Calculated properties

## gaseous TiMe3, name: trimethyltitanium
binary-encounter-Bethe (BEB) theory on G0W0 levels//ωB97X-D3(BJ) results
remark: not checked against measurements
total electron-impact ionization cross section at 50 eV: 14.3 Å²
total electron-impact ionization cross section at 70 eV: 14.9 Å²
total electron-impact ionization cross section at 100 eV: 14.3 Å²
total electron-impact ionization cross section at 200 eV: 11.2 Å²
total electron-impact ionization cross section at 500 eV: 6.54 Å²
total electron-impact ionization cross section at 1000 eV: 3.95 Å²

## gaseous Te(NHMe)(NEtMe), name: (ethylmethylamido)(methylamido)tellurium
binary-encounter-Bethe (BEB) theory on G0W0 levels//ωB97X-D3(BJ) results
remark: not checked against measurements
total electron-impact ionization cross section at 50 eV: 22.1 Å²
total electron-impact ionization cross section at 70 eV: 22.9 Å²
total electron-impact ionization cross section at 100 eV: 21.9 Å²
total electron-impact ionization cross section at 200 eV: 16.9 Å²
total electron-impact ionization cross section at 500 eV: 9.74 Å²
total electron-impact ionization cross section at 1000 eV: 5.86 Å²